DFT results

optB88-vdW//rev-vdW-DF2 run on the reaction CH3N* → CH3* + N* on Al/Ru-terminated RuAl(110) (remark: the same calculation in rev-vdW-DF2 missed its lab check) finished: activation barrier relative to the adsorbed reactant = 1.53 eV
r²SCAN+rVV10//rev-vdW-DF2 run on reaction AlH(CH3)2* → AlH(CH3)* + CH3* on Al/Ni-terminated NiAl(110) precovered with 3.0 Me-amd per nm², 1.64 nm² cell, Me-amd: N,N'-dimethylacetamidinate (remark: the same calculation in rev-vdW-DF2 missed its lab check on clean surfaces' barriers; the barrier may be too high, as the path starts above the reactants' lowest state; the layer rearranges into a higher form than its reference, and a lower one may exist) finished: activation barrier relative to the adsorbed reactant = 0.62 eV, ETS − E(separately adsorbed products) = 1.10 eV, ETS relative to the gas-phase reactant = -0.81 eV
rev-vdW-DF2 run on the reaction CoH(PF3)4* → CoH(PF3)3* + PF3* on Si-terminated CoSi2(111) precovered with 8.1 H per nm², 1.49 nm² cell (remark: this method missed its lab check on clean surfaces' barriers; the layer has a lower arrangement that the search missed; only an estimate, as no saddle converged) finished: activation barrier relative to the adsorbed reactant = 1.63 eV, ETS relative to the gas-phase reactant = 0.89 eV, coverage-induced shift of the transition-state energy from its clean-surface value, both relative to the gas phase = -0.20 eV
RPBE//rev-vdW-DF2 run on surface reaction SiH₃N(CH₃)₂(ads) → SiH₂N(CH₃)₂(ads) + H(ads) on Ni/Si-terminated NiSi(111) initially covered with 6.9 Cl adatoms per nm², in-plane cell area 1.16 nm² (remark: the surface itself rearranges; the layer rearranges into a higher form than its reference, and a lower one may exist; the reactant is unbound in this method, so this means little) finished: activation barrier relative to the adsorbed reactant = 1.32 eV
RPBE//rev-vdW-DF2 run on elementary step H₂O* → OH* + H* over Ru(101̄5) in the presence of 1.8 adsorbed PhEt molecules per nm², 1.69 nm² cell, PhEt: ethylbenzene finished: activation barrier relative to the adsorbed reactant = 0.55 eV, ETS − E(separately adsorbed products) = 1.25 eV
optB88-vdW//rev-vdW-DF2 run on the reaction CH2CCHC* → CHCCHC* + H* on Ir(100) (remark: the same calculation in rev-vdW-DF2 missed its lab check) finished: activation barrier relative to the adsorbed reactant = 0.17 eV
RPBE//rev-vdW-DF2 run on the reaction Rh(acac)(CO)2* → Rh(CO)2* + acac* on Rh(211) precovered with 4.5 Si per nm², 1.78 nm² cell, acac: acetylacetonate (remark: the saddle has no imaginary mode on a rigid slab; an earlier saddle may be higher) finished: activation barrier relative to the adsorbed reactant = 0.40 eV, ETS relative to the gas-phase reactant = -0.33 eV, coverage-induced shift of the transition-state energy from its clean-surface value, both relative to the gas phase = 0.97 eV
rev-vdW-DF2 run on the reaction Mo((CH3)3CN)2Cl2* → Mo((CH3)3CN)2Cl* + Cl* on Mo(110) precovered with 2.3 (CH3)3CN per nm², 1.75 nm² cell (remark: this method missed its lab check on clean surfaces' barriers; it may split as it lands; the saddle has no imaginary mode on a rigid slab) finished: activation barrier relative to the adsorbed reactant = 0.17 eV
r²SCAN+rVV10//rev-vdW-DF2 run on O loss from MoO₂Cl₂* to give MoOCl₂* and O* on the Si-terminated (112) facet of tetragonal-phase MoSi₂ already carrying 4.8 Cl adatoms per nm², in-plane cell area 1.24 nm² (remark: the same calculation in rev-vdW-DF2 missed its lab check on clean surfaces' barriers; the surface itself rearranges; the layer rearranges into a higher form than its reference, and a lower one may exist; the saddle has no imaginary mode on a rigid slab) finished: activation barrier relative to the adsorbed reactant = 0.30 eV
RPBE//rev-vdW-DF2 run on reaction Ni(CH2CHCH2)(Cp)* → Ni(CH2CHCH)(Cp)* + H* on Al-terminated Ni2Al3(10-11) (remark: the barrier may be too low, as DFT didn't follow the whole path) finished: activation barrier relative to the adsorbed reactant = 0.62 eV, ETS relative to the gas-phase reactant = 0.24 eV
optB88-vdW//rev-vdW-DF2 run on the reaction CH3O* → CH3* + O* on Al/Cu-terminated θ-CuAl2(101) (remark: the same calculation in rev-vdW-DF2 missed its lab check) finished: activation barrier relative to the adsorbed reactant = 1.38 eV
r²SCAN+rVV10//rev-vdW-DF2 run on reaction HfCp(NH)* → Hf(Cp)* + NH* on Hf/N-terminated HfN(100) (remark: the same calculation in rev-vdW-DF2 missed its lab check) finished: activation barrier relative to the adsorbed reactant = 2.39 eV